Computed values

monoclinic Gd₂MoO₆, (010)-oriented surface, terminated by 2 O, with 2 O, 2 O and 3 Gd beneath, from the bulk band edges | HSE06 | ionization energy: 7.69 eV
Ge(SeO3)2 in P21/c, (011) surface, ending in O over Se and O, from the bulk band edges | r2SCAN | ionization energy: 7.95 eV
olivine Mn₂GeS₄, (110)-oriented surface, terminated by 2 S, with GeS₂ beneath, from the bulk band edges | HSE06 | ionization energy: 6.13 eV
Ca₂YW₂O₈(AsO₄) in I4₁/a, (103)-oriented surface, Ca₂YO₂-terminated, with O beneath, from the bulk band edges | r2SCAN | ionization energy: 6.37 eV
Ba₂Bi₂O₂S₃ in C2/m, (010)-oriented surface, Ba₂Bi₂O₂S₃-terminated, with Ba₂Bi₂O₂S₃ beneath, from the bulk band edges | r2SCAN+rVV10 | ionization energy: 4.42 eV
Sc2CrF8 in C2/m, (221) surface, ending in F (out of CrF2) over 2 F, Sc (out of ScF) and ScF, from the bulk band edges | r2SCAN+U | ionization energy: 5.37 eV
RuIn₃ in P4₂/mnm, (001)-oriented surface, RuIn-terminated, with In beneath, from the bulk band edges | r2SCAN | ionization energy: 4.46 eV
BaAg₂SnSe₄ in I222, (001)-oriented surface, AgSe₂-terminated, with BaSn beneath, from the bulk band edges | r2SCAN+rVV10 | ionization energy: 4.58 eV
CuMg₂V₂O₈ in P2₁/c, (101)-oriented surface, terminated by O (out of CuO₂), with MgO, a half layer of O, V, O, CuO (out of CuO₂), O, V, MgO and 2 O beneath, from the bulk band edges | HSE06 | ionization energy: 9.04 eV
Sr₅As₄ in Cmce, (100)-oriented surface, As-terminated, with 2 Sr beneath, from the bulk band edges | HSE06 | ionization energy: 4.75 eV
LaMo₂SbO₉ in C2/c, (010)-oriented surface, terminated by 2 Sb, with 2 O, 2 O and 6 O beneath, from the bulk band edges | HSE06 | ionization energy: 6.97 eV
Cu3VSeS3 in R3m, (10-11) surface, ending in half a plane of Cu over 2 S, from the bulk band edges | r2SCAN | ionization energy: 4.49 eV
CaCrO4 in I41/amd, (110) surface, ending in 2 O over CaCr, from the bulk band edges | HSE06 | ionization energy: 8.70 eV
MgCdSe₂ in P4̄m2, (100)-oriented surface, MgSe-terminated, with CdSe beneath, from the bulk band edges | HSE06 | ionization energy: 6.42 eV
TcSbO2F8 in P21/c, (010) surface, ending in half a plane of O2F2 over Tc, 2 F, F, 2 F, SbOF2, SbOF2, 2 F, F, 2 F, Tc, O2F2 and Tc, from the bulk band edges | r2SCAN+rVV10 | ionization energy: 9.58 eV
TiSn₄O₁₀ in P1̄, (1̄12)-oriented surface, terminated by 5 O, with Ti₂Sn₈O₁₀ beneath, from the bulk band edges | r2SCAN | ionization energy: 8.13 eV